Simulation summary

elementary step Co(CH2CHCH2)(CO)3* → Co(CH2CHCH2)(CO)2* + CO* on CoSi(100) (Co/Si termination) precovered with 2.6 CH2CHCH2 per nm², 1.56 nm² surface supercell
functional: harmonic transition-state theory on RPBE//rev-vdW-DF2
remark: the barrier may be too high, as the path starts above the reactants' lowest state; any barrier to entering the layer is left out; may be too fast, as any rise to the separated fragments isn't counted
log10 γ (reaction probability per gas-phase collision with the surface, no blocking by the layer, 300 °C): -23.6

low-density amorphous InGaZnO4 (5.24 g/cm³), In atom (neighbours O at 2.07, 2.08 and 2.15 Å; nearest metal Ga at 2.93 Å; 1.99 Å from the defect) with the most spin in its sphere at an O vacancy with one H 2.5 Å away (charge 0; as H on metal; the missing O was bonded to 1 In, 1 Ga and 1 Zn; the metals nearest to the vacant site are In at 2.0 Å, Zn at 2.2 Å, In at 2.6 Å, Ga at 3.1 Å and Zn at 3.1 Å)
functional: r2SCAN meta-GGA
remark: a learned potential made the glass; this form is never the stable one in HSE06
spin-up minus spin-down s-electron count in the atomic PAW sphere: 0.133 electrons
np↑ − np↓ within the atomic PAW sphere: 0.121 electrons
spin-up minus spin-down d occupation in the atom's PAW sphere: -0.002 electrons